[DFT-r2SCAN] tetragonal CFeY2Zn (P4/mmm), point defect Ni_{Fe}, site fraction 1/6: substitutional energy = -0.7 eV
[optB86b-vdW] hexagonal CSiV2 (P63/mmc): D(E) averaged from about 0.4 eV below to about 0.4 eV above EF = 0.582 states/eV per atom
[DFT-r2SCAN] Hg2Zn3S3Te2 (Cm): conduction-band effective mass = 0.08 m_0
[DFT-HSE06] monoclinic Ga4PdSc (P21/m), point defect Pb_{Ga} (10-fold site), site fraction 1/16: substitutional energy = 0.9 eV
[r2SCAN+SOC] cubic Hf3NZr (Pm-3m), point defect C_{N}, site fraction 1/8: D(E) averaged from about 0.4 eV below to about 0.4 eV above EF = 0.833 states/eV per atom
[DFT-r2SCAN] tetragonal BaIr8P4 (I4/m), (110) surface plane, 14.6-Å-thick slab: D(E) averaged from about 0.2 eV below to about 0.2 eV above EF = 0.401 states/eV per atom
[DFT-r2SCAN] Sc3Ni4P4 (C2/m), neutral Ni-on-Sc antisite (6-fold site), 33-atom cell: average nearest-neighbor outward relaxation at the defect site = -0.029 Å, largest host-atom relaxation distance = 0.073 Å
[DFT-PBEsol] PdPtGe (P31m), neutral Pd vacancy, 27-atom cell, from the pure elements: defect formation enthalpy ΔHf = 1.0 eV